First-principles data

formula; symmetry; method; result
C₁₁H₇Cl₂NS; P2₁; r2SCAN+rVV10; "mean Bader basin volume V_Bader of C 10.2 Å3; mean Bader basin volume V_Bader of H 6.3 Å3; mean Bader basin volume V_Bader of N 16.2 Å3; mean Bader basin volume V_Bader of S 24.1 Å3; mean Bader basin volume V_Bader of Cl 29.0 Å3"
Pt₃RhSr₂As₄; P4̄m2; r²SCAN; "mean Bader basin volume V_Bader of Sr 17.7 Å3; mean Bader basin volume V_Bader of Rh 19.8 Å3; mean Bader basin volume V_Bader of Pt 22.7 Å3; mean Bader basin volume V_Bader of As 18.6 Å3"
potassium phosphinate; C2/c; r²SCAN; "mean Bader basin volume V_Bader of K 19.8 Å3; mean Bader basin volume V_Bader of H 10.6 Å3; mean Bader basin volume V_Bader of P 4.9 Å3; mean Bader basin volume V_Bader of O 19.3 Å3"
Al₄AuNi₂Co; R3̄m; r²SCAN; "mean Bader basin volume V_Bader of Co 18.7 Å3; mean Bader basin volume V_Bader of Ni 17.0 Å3; mean Bader basin volume V_Bader of Au 25.8 Å3; mean Bader basin volume V_Bader of Al 6.0 Å3"
C₄H₈CdF₄MoN₂O₄; P3₂21; r2SCAN+rVV10; "mean Bader basin volume V_Bader of N 13.9 Å3; mean Bader basin volume V_Bader of H 3.3 Å3; mean Bader basin volume V_Bader of Cd 14.8 Å3; mean Bader basin volume V_Bader of Mo 8.8 Å3; mean Bader basin volume V_Bader of C 10.0 Å3; mean Bader basin volume V_Bader of O 18.0 Å3"
TlHSO₄; P2₁/c; r2SCAN+rVV10; "mean Bader basin volume V_Bader of Tl 28.7 Å3; mean Bader basin volume V_Bader of H 1.3 Å3; mean Bader basin volume V_Bader of S 3.6 Å3; mean Bader basin volume V_Bader of O 15.9 Å3"
Ag₄O₂N₂S; Pna2₁; r²SCAN; "mean Bader basin volume V_Bader of Ag 20.0 Å3; mean Bader basin volume V_Bader of O 14.5 Å3; mean Bader basin volume V_Bader of N 11.0 Å3; mean Bader basin volume V_Bader of S 4.4 Å3"
PuAg₂Cl₆; P4₂/mnm; r2SCAN+U; "mean Bader basin volume V_Bader of Ag 19.2 Å3; mean Bader basin volume V_Bader of Pu 18.4 Å3; mean Bader basin volume V_Bader of Cl 30.8 Å3"